DFT results

compound, case, functional, remark, result
N vacancy near the Si₃N₄/polar-GaN interfaces, "d = 3.9 Å from interface 1 into GaN, (0001) Ga-face of GaN abutting Si₃N₄, NN: 4 Ga", DFT-HSE06, one site in one model, "net spin moment (charge state +1) 0.00 μB; shortest distance across the vacancy, Ga-Ga (charge state +1) 3.06 Å"
"C_i near the SiO₂/4H-SiC interface, polar (0001) and (000-1) faces", "1.0 Å into the amorphous SiO2 from interface 1, the Si face, (0001), of 4H-SiC against SiO2, bonded to 1 H + 1 O + 1 Si at charge +2, bonded to 1 O + 3 Si at charge -2", DFT-HSE06, one site in one model; the defect moves or rebonds away from this site, "net spin moment (charge state +1) 1 μB; length of the C atom's shortest bond, to H (charge state +1) 1.096 Å; intrinsic atomic orbital (IAO) charge of the C atom (charge state +1) -0.31 e; largest Hirshfeld spin of one atom, on C (charge state +1) 0.45 μB"
"O vacancy with 2 neighboring O replaced by 2 N, near the a-Al₂O₃/a-InGaZnO₄ interface", 0.2 Å from interface 1 on the amorphous InGaZnO₄ side, DFT-HSE06, one site in one model, net spin moment (charge state -2) 0.00 μB
O_i near the a-SiO₂/a-InGaZnO₄ interface, "2.9 Å into the amorphous InGaZnO4 from interface 2, bonded to 2 O + 1 Zn at charge +2, bonded to 1 In + 1 Si + 2 Zn at charge -2", DFT-HSE06, one site in one model, "net spin moment (charge state 0) 0.00 μB; length of the O atom's shortest bond, to O (charge state 0) 1.449 Å; intrinsic atomic orbital (IAO) charge of the O atom (charge state 0) -0.47 e"
near-interface Si dangling-bond defect in HfO₂/Si(001) (three Si neighbors) after substitution of N for the undercoordinated atom, "in the silicon, 0.6 Å away from interface 1 with HfO₂, top (001) face", DFT-HSE06, one site in one model, "net spin moment (charge state -1) 1 μB; length of the N atom's shortest bond, to Si (charge state -1) 1.834 Å; intrinsic atomic orbital (IAO) charge of the N atom (charge state -1) -1.02 e; largest Hirshfeld spin of one atom, on Si (charge state -1) 0.13 μB"
interstitial H near the interface of SiO2 on Si0.75Ge0.25(110) strained to Si, "0.1 Å into the Si0.75Ge0.25 from interface 2, bonded to 1 O at charge +1, bonded to 1 Si at charge -1", DFT-HSE06, one site in one model; its depth differs with its charge, "net spin moment (charge state +1) 0.00 μB; length of the H atom's shortest bond, to O (charge state +1) 0.988 Å; intrinsic atomic orbital (IAO) charge of the H atom (charge state +1) 0.42 e"
one Cl atom on free-standing pristine hexagonal bilayer SiO2, at the transition state for passing through, rev-vdW-DF2 on r2SCAN+rVV10 geometries, -, net spin moment 1 μB
Sn-substitutional Cd in freestanding ML 1T-SnSe₂, -, DFT-HSE06, "such sites, shapes and spins missed their lab check", "net spin moment (charge 0) 0.0 μB; distance from the Cd atom to its nearest neighbour, Se (charge 0) 2.71 Å; Bader charge of the Cd atom (charge 0) 0.86 e; net spin moment (charge -1) 1 μB; distance from the Cd atom to its nearest neighbour, Se (charge -1) 2.75 Å; Bader charge of the Cd atom (charge -1) 0.83 e"
a-SiOₓ with x = 1.75 and one extra Li atom, "net charge +1, mean of the cells", DFT-r2SCAN, the glass is a bond-switching model, net spin moment (at the start of migration) 0 μB; distance from Li to its nearest atom (at the start of migration) 1.96 Å; strain energy of the glass (at the start of migration) 0.50 eV
vacant O site near the interface of orthorhombic-phase Hf₀.₅Zr₀.₅O₂(100) on amorphous SiO₂, "in orthorhombic Hf₀.₅Zr₀.₅O₂, 5.7 Å from interface 2, at a mixed 2Hf/1Zr coordinated site", DFT-HSE06, one site in one model, "net spin moment (charge state 0) 0.00 μB; shortest distance across the vacancy, Hf-Zr (charge state 0) 3.43 Å"
Ir on Mo's site in free-standing monolayer 2H-MoTe2, -, DFT-HSE06, "may be a broken-symmetry spin state; such sites, shapes and spins missed their lab check", net spin moment (charge 0) 1 μB; net spin moment (charge -1) 2 μB
"silicon dangling bond backed by one germanium, one oxygen and one silicon atom near the interface of HfO₂/SiO₂ on Si₀.₅Ge₀.₅(001) strained to the silicon lattice", "0.6 Å beneath interface 1 in Si₀.₅Ge₀.₅, upper (001) Si₀.₅Ge₀.₅–SiO₂ interface", DFT-HSE06, one site in one model, "net spin moment (charge state 0) 1 μB; length of the Si atom's shortest bond, to O (charge state 0) 1.661 Å; intrinsic atomic orbital (IAO) charge of the Si atom (charge state 0) 0.54 e; largest Hirshfeld spin of one atom, on Si (charge state 0) 0.55 μB"